First-principles data

Formula  Case  Theory  Remark  Result
bixbyite In$_2$O$_3$  Cd$_\text{In}$, In sublattice position coordinated by 6 O atoms, mean separation 2.19 Å, total spin magnetization 2 μB (charge state +1), 1 μB (charge state 0)  r2SCAN meta-GGA  the same atoms are lower as another defect; from an extrapolated curve; such values missed their lab check  Franck–Condon energy E$_{FC}$ in final charge state +1, from the ground-state geometry of initial charge state 0 0.34 eV; electron–phonon coupling strength (Huang–Rhys factor) in charge state +1, from the geometry of charge state 0 7.2
monoclinic HfO$_2$  N$_\text{O}$–N$_\text{O}$, O sites: CN = 3 to Hf, d$_{avg}$ = 2.08 Å, and CN = 3 to Hf, d$_{avg}$ = 2.08 Å, M = 1 μB (q = +3), 2 μB (q = +2), metastable at q = +3  HISS  it has rearranged away from the named sites; the spin is unsure; such values missed their lab check  Franck–Condon energy E$_{FC}$ in final charge state +3, from the ground-state geometry of initial charge state +2 1.46 eV; electron–phonon coupling strength (Huang–Rhys factor) in charge state +3, from the geometry of charge state +2 36; effective vibrational quantum ħΩ at charge +3 along the generalized coordinate Q between charge states +3 and +2 36 meV; Franck–Condon energy E$_{FC}$ in final charge state +2, from the ground-state geometry of initial charge state +3 1.51 eV; electron–phonon coupling strength (Huang–Rhys factor) in charge state +2, from the geometry of charge state +3 37; effective vibrational quantum ħΩ at charge +2 along the generalized coordinate Q between charge states +3 and +2 36 meV